First-principles data

Cd$_2$Hg$_2$S$_3$Se (space group Pm), I$_{\mathrm{Se}}$ center, 1 in 4 | r2SCAN | unit cell dimension a 6.024 Å | unit-cell edge length b 4.252 Å | c-axis lattice parameter 8.505 Å | mean dopant–neighbour distance over the 4 closest atoms 3.071 Å | atomic volume change ΔΩ/Ω$_0$ 2.672 %
Ti$_3$NbSi$_2$ (space group Fmm2) | HSE06 (remark: doubtful: it includes the strain energy of another functional's geometry) | enthalpy of formation -0.76 eV atom⁻¹
Ti$_2$TaRu$_4$Al (space group P4/mmm), Pd$_{\mathrm{Ru}}$ center, 1 in 16 | r2SCAN | substitution energy 1.02 eV
NbMo$_3$Fe$_8$ (space group P3m1) | r2SCAN | density of states within about 0.4 eV of the Fermi energy 0.753 states/eV per atom | spin polarisation of the electronic states near the Fermi level 7.84 % | largest single-site spin moment (m$_{max}$) 2.740 Bohr magnetons
La$_5$Ag$_3$ (space group P4/mmm) | HSE06 | calculated VBM–CBM gap 0.00 eV
Pb$_4$Sn$_4$Se$_2$Te$_3$S$_3$ (space group Pm) | LDA (remark: doubtful: it includes the strain energy of another functional's geometry) | mixing enthalpy with respect to R3m Pb$_2$Sn$_2$SeTe$_3$ and R3m Pb$_2$Sn$_2$SeS$_3$ 49.46 meV atom⁻¹
Pd$_2$AuSn$_4$ (space group C2/m) | MS-PBEl | density of states within about 0.4 eV of the Fermi energy 0.353 states/eV per atom
(110)-oriented Rh$_5$Ni surface (space group P4/mmm), 3.8 Å film | HSE12 | density of states within about 0.2 eV of the Fermi energy 1.005 states/eV per atom
Cu$_4$Hg$_2$Sn$_2$Te$_7$I (space group P1), close pair | SevenNet-0 (machine-learned potential) | binding energy E$_b$ of the defect pair (negative for attraction) -0.007 eV
NaCl-type CdSe, In$_{\mathrm{Cd}}$ center, 1 in 27 | PBEsol | density of states within about 0.4 eV of the Fermi energy 0.203 states/eV per atom
HfNb$_4$MoN$_6$ (space group R3), W$_{\mathrm{Hf}}$ center, 1 in 4 | r2SCAN | unit cell dimension a 5.131 Å | c-axis lattice parameter 16.78 Å | mean dopant–neighbour distance over the 6 closest atoms 2.150 Å | atomic volume change ΔΩ/Ω$_0$ -0.525 %
L10 NiPt (space group P4/mmm), Pd$_{\mathrm{Ni}}$ center, 1 in 16 | PBEsol | density of states within about 0.4 eV of the Fermi energy 1.507 states/eV per atom | spin polarisation of the electronic states near the Fermi level -32.57 % | total spin moment m$_s$ of the cell 15.32 Bohr magnetons | largest single-site spin moment (m$_{max}$) 0.738 Bohr magnetons
Au$_7$Ag$_3$ (space group C2/m), Cd$_{\mathrm{Ag}}$ center (next to 2 Ag and 10 Au), 16.7% Cd | HSE06 (remark: doubtful: the k-mesh, or the interpolation on it, may be too coarse) | density of states within about 0.4 eV of the Fermi energy 0.218 states/eV per atom
Zn$_6$S$_5$Se (space group C222), neutral Zn$_{\mathrm{i}}$ center, 24-atom cell | DD-RSH-CAM | calculated widest band gap in the vicinity of the Fermi level 2.380 eV | calculated E$_{LUMO}$ − E$_{HOMO}$ 2.380 eV
RuCo$_2$PtAl$_4$, (11$\bar{2}$0) slab, about 8 Å thick ({110} on the underlying cubic axes), with Si for the outermost Al | HSE06 (remark: doubtful) | E$_{vac}$ − E$_F$ 4.78 eV
(11$\bar{2}$0)-oriented InSnBr$_3$ surface (space group R$\bar{3}$), 7.8 Å film | PBEsol | calculated minimum direct energy gap 1.821 eV